Task: estimate the r2SCAN result for S substituting for Ni at the Σ9 (221)[11̄0] symmetric tilt grain boundary in CsCl-type NiAl (1 solute atom per 0.74 nm²) (remark: not checked against measurements; the cut leaves faces that lie above the crystal's plain ones).
Answer: Rice-Wang change in the work of separation per solute atom (negative if embrittling) (solute left where the cleavage finds it) -3.41 eV, change in the work of separation per area (solute left where the cleavage finds it) -0.74 J/m² and free-surface segregation energy from a substitutional site in bulk NiAl (negative if bound) (solute left where the cleavage finds it) -4.69 eV

Task: estimate the PBEsol result for In-doped Σ5 (210)[001] symmetric tilt grain boundary of bcc Mo (1 solute atom per 0.89 nm²) (remark: only its sign in r2SCAN was checked against measurements).
Answer: Rice-Wang change in the work of separation per solute atom (negative if embrittling) (solute at its most stable site on either fracture surface) -1.85 eV

Q: What does r2SCAN give for IrAl(110)/WC-type TaN(0001) CSL heterointerface (Ta-terminated TaN) with interstitial H (one solute per 1.14 nm² of interface, lattice-matched at 9:16 surface cells with a 5.9° twist, mismatch strain of -0.4% and -4.2% taken up by TaN) (remark: this method missed its lab check; an idealized interface, with no sites tried inside the TaN; the host has moments that may be an artifact; the conductor would break within itself first)?
A: The Rice-Wang change in the work of separation per solute atom (negative if embrittling) (solute on the TaN fracture surface) is -1.52 eV and the change in the work of separation per area (solute on the TaN fracture surface) is -0.21 J/m².

Task: estimate the RPBE result for Si replacing Al at the coincidence heterointerface of Al₃Sc(111) and the N-terminated (0001) face of WC-prototype TaN (one solute per 0.87 nm² of interface, lattice-matched at 1:4 surface cells with a 0° twist, mismatch strain of -1.6% and -1.6% taken up by TaN) (remark: the same calculation in r2SCAN missed its lab check; an idealized interface, with no sites tried inside the TaN; the conductor would break within itself first; the fracture surfaces are metastable).
Answer: Rice-Wang change in the work of separation per solute atom (negative if embrittling) (solute on the Al3Sc fracture surface) -0.40 eV

Q: What does PBEsol give for H solute atom at a CSL interface of Rh(111) and Ti(0001) (A = 1.00 nm² per solute, coincidence lattice of 16:13 surface meshes, azimuthal rotation 13.9°, Ti strained by 1.6% and 1.6%) (remark: the same calculation in r2SCAN missed its lab check; an idealized interface, with no sites tried inside the Ti; the conductor would break within itself first)?
A: The Rice-Wang change in the work of separation per solute atom (negative if embrittling) (solute on the Ti fracture surface) is -0.38 eV.

Q: What does PBEsol give for Mn_Al at the metastable Σ5 (310)[001] STGB in θ-CuAl₂ (1 solute atom per 0.91 nm²) (remark: not checked against measurements)?
A: The Rice-Wang change in the work of separation per solute atom (negative if embrittling) (solute at its most stable site on either fracture surface) is 0.34 eV.

Task: estimate the rev-vdW-DF2 result for interstitial F at the coincidence interface of Pnma NiSi(010) with two sheets of graphene (one solute per 1.13 nm² of interface, 4:21 surface-cell match, rotation angle 12.6°, graphene under 2.4% and 1% in-plane strain) (remark: the same calculation in r2SCAN missed its lab check; an idealized interface, with no sites tried inside the graphene).
Answer: Rice-Wang change in the work of separation per solute atom (negative if embrittling) (solute on the NiSi fracture surface) -0.26 eV

Task: estimate the RPBE result for the Si impurity at a coherent Rh(111)–Ru(0001) interface (A = 0.75 nm² per solute, coincidence lattice of 1:1 surface meshes, azimuthal rotation 0°, Ru strained by -0.6% and -0.6%) (remark: the same calculation in r2SCAN missed its lab check; an idealized interface, with no sites tried inside the Ru; the conductor would break within itself first).
Answer: Rice-Wang change in the work of separation per solute atom (negative if embrittling) (solute on the Ru fracture surface) 0.38 eV

Task: estimate the PBEsol result for Cu segregating to the (213̄1) twin boundary of hexagonal close-packed Ru (1 solute atom per 0.93 nm²) (remark: only its sign in r2SCAN was checked against measurements).
Answer: Rice-Wang change in the work of separation per solute atom (negative if embrittling) (solute left where the cleavage finds it) -0.81 eV

Q: What does RPBE give for interfacial Cl in the Ir(111)/N-TiN(111) coincidence interface (N-terminated TiN) (one solute per 1.02 nm² of interface, lattice-matched at 16:13 surface cells with a 13.9° twist, mismatch strain of 0.8% and 0.8% taken up by TiN) (remark: the same calculation in r2SCAN missed its lab check; an idealized interface, with no sites tried inside the TiN)?
A: The Rice-Wang change in the work of separation per solute atom (negative if embrittling) (solute on the TiN fracture surface) is -2.53 eV.

Task: estimate the PBEsol result for O solute at the Σ9(114)[11̄0] STGB in fcc Cu (1 solute atom per 1.08 nm²) (remark: only its sign in r2SCAN was checked against measurements).
Answer: Rice-Wang change in the work of separation per solute atom (negative if embrittling) (solute left where the cleavage finds it) -1.44 eV

Task: estimate the r2SCAN result for O segregated at the Σ3 (111)[11̄0] symmetric tilt grain boundary in fcc Rh (1 solute atom per 0.75 nm²) (remark: only its sign was checked against measurements; the host has moments that may be an artifact).
Answer: Rice-Wang change in the work of separation per solute atom (negative if embrittling) (solute at its most stable site on either fracture surface) -3.19 eV and change in the work of separation per area (solute at its most stable site on either fracture surface) -0.68 J/m²

Q: What does r2SCAN give for the (113) twin boundary of C54 TiSi₂ with an interstitial N atom (Γ = 1/0.72 atoms/nm², orthorhombic axes labelled so that a < b < c) (remark: not checked against measurements; the fracture surfaces are metastable)?
A: The Rice-Wang change in the work of separation per solute atom (negative if embrittling) (solute at its most stable site on either fracture surface) is -0.45 eV, the change in the work of separation per area (solute at its most stable site on either fracture surface) is -0.10 J/m² and the free-surface segregation energy from an interstitial site in bulk TiSi2 (negative if bound) (solute at its most stable site on either fracture surface) is -2.28 eV.

Q: What does RPBE give for C1 (CaF2-type) CoSi₂ with Cl substituted on Co sites at the Σ11 (113)[11̄0] symmetric tilt grain boundary (1 solute atom per 0.94 nm²) (remark: not checked against measurements; the fracture surfaces are metastable)?
A: The Rice-Wang change in the work of separation per solute atom (negative if embrittling) (solute at its most stable site on either fracture surface) is -4.47 eV.

Task: estimate the RPBE result for P segregated at the Σ3 (112)[11̄0] symmetric tilt grain boundary in fcc Ir (1 solute atom per 0.72 nm²) (remark: only its sign in r2SCAN was checked against measurements).
Answer: Rice-Wang change in the work of separation per solute atom (negative if embrittling) (solute at its most stable site on either fracture surface) -2.34 eV

Task: estimate the r2SCAN result for As on Si sites at the (211) twin boundary in C11b MoSi₂ (1 solute atom per 0.85 nm²) (remark: not checked against measurements).
Answer: Rice-Wang change in the work of separation per solute atom (negative if embrittling) (solute left where the cleavage finds it) -0.37 eV, change in the work of separation per area (solute left where the cleavage finds it) -0.07 J/m² and free-surface segregation energy from a substitutional site in bulk MoSi2 (negative if bound) (solute left where the cleavage finds it) -0.86 eV

Task: estimate the r2SCAN result for Sb replacing Si at the (111) twin boundary in NiSi with the MnP structure (1 solute atom per 1.14 nm²) (remark: not checked against measurements; the cut leaves faces that lie above the crystal's plain ones).
Answer: Rice-Wang change in the work of separation per solute atom (negative if embrittling) (solute left where the cleavage finds it) -1.53 eV, change in the work of separation per area (solute left where the cleavage finds it) -0.21 J/m² and free-surface segregation energy from a substitutional site in bulk NiSi (negative if bound) (solute left where the cleavage finds it) -2.05 eV

Task: estimate the PBEsol result for C at the Ru(0001)/bcc Ta(110) coincidence interface (A = 0.76 nm² per solute, coincidence lattice of 6:5 surface meshes, azimuthal rotation 19.5°, Ta strained by 0.2% and -1.8%) (remark: the same calculation in r2SCAN missed its lab check; an idealized interface, with no sites tried inside the Ta; the conductor would break within itself first).
Answer: Rice-Wang change in the work of separation per solute atom (negative if embrittling) (solute on the Ta fracture surface) -0.93 eV

Task: estimate the RPBE result for Ru at the coincidence interface of Cu(111) with Ta-terminated trigonal Ta2N(0001) (one solute atom per 0.72 nm², matched at 13:9 surface cells, rotated by 13.9°, Ta2N strained by -1.2% and -1.2%) (remark: the same calculation in r2SCAN missed its lab check; an idealized interface, with no sites tried inside the Ta2N; the conductor would break within itself first).
Answer: Rice-Wang change in the work of separation per solute atom (negative if embrittling) (solute on the Ta2N fracture surface) -0.32 eV

Task: estimate the r2SCAN result for H at the coincidence interface of Mo(110) with N-terminated WC-type TaN(0001) (one solute atom per 1.05 nm², matched at 15:14 surface cells, rotated by 0.4°, TaN strained by 1.4% and -0.7%) (remark: this method missed its lab check; an idealized interface, with no sites tried inside the TaN; the fracture surfaces are metastable).
Answer: Rice-Wang change in the work of separation per solute atom (negative if embrittling) (solute on the Mo fracture surface) -0.67 eV and change in the work of separation per area (solute on the Mo fracture surface) -0.10 J/m²

Q: What does PBEsol give for interstitial F in the Σ5 (310)[001] symmetric tilt GB of the L1_2 phase Al₃Sc (1 solute atom per 1.06 nm²) (remark: not checked against measurements)?
A: The Rice-Wang change in the work of separation per solute atom (negative if embrittling) (solute left where the cleavage finds it) is -1.12 eV.

Q: What does RPBE give for Sb at the coincidence interface of Cu(111) with β-Si3N4(0001) (one solute atom per 0.50 nm², matched at 9:1 surface cells, rotated by 0°, Si3N4 strained by -0.3% and -0.3%) (remark: the same calculation in r2SCAN missed its lab check; an idealized interface, with no sites tried inside the Si3N4; the conductor would break within itself first; the fracture surfaces are metastable)?
A: The Rice-Wang change in the work of separation per solute atom (negative if embrittling) (solute on the Cu fracture surface) is -1.14 eV.

Task: estimate the PBEsol result for interstitial H at the coincidence interface of B20 CoSi(001) with Ti(0001) (A = 1.15 nm² per solute, coincidence lattice of 6:15 surface meshes, azimuthal rotation 0°, Ti strained by 3.4% and -0.5%) (remark: the same calculation in r2SCAN missed its lab check; an idealized interface, with no sites tried inside the Ti; the partner has distorted; the interface was relaxed in a higher electronic state; the conductor would break within itself first).
Answer: Rice-Wang change in the work of separation per solute atom (negative if embrittling) (solute on the Ti fracture surface) -0.41 eV

Q: What does PBEsol give for Cu→Al substitution (Cu in place of Al) at the Σ3 (111)[11̄0] symmetric tilt GB in CsCl-structure RuAl (1 solute atom per 0.62 nm²) (remark: not checked against measurements; the fracture surfaces are metastable)?
A: The Rice-Wang change in the work of separation per solute atom (negative if embrittling) (solute at its most stable site on either fracture surface) is -0.17 eV.